First-principles data

[PBEsol] (110) Pt4NiAg surface [P4/mmm], 5.8 Å film: average distance from each atom to its closest neighbor = 2.631 Å, slab thickness between the outermost nuclei = 4.153 Å, minimum nearest-neighbour distance = 2.510 Å
[HSE06] (11-20) ordered Cd0.6Zn0.4S0.4Se0.6 surface [R3m], 6.1 Å film: average distance from each atom to its closest neighbor = 2.437 Å, slab thickness between the outermost nuclei = 4.734 Å, minimum nearest-neighbour distance = 2.269 Å
[r2SCAN] (110) NbW3Mo2 surface [P4/mmm], 8.9 Å film: average distance from each atom to its closest neighbor = 2.676 Å, slab thickness between the outermost nuclei = 6.769 Å, minimum nearest-neighbour distance = 2.642 Å
[r2SCAN] (11-20) V2Mn3CoSi2 surface [R3m], 9.9 Å film (remark: doubtful): average distance from each atom to its closest neighbor = 2.386 Å, slab thickness between the outermost nuclei = 8.381 Å, minimum nearest-neighbour distance = 2.294 Å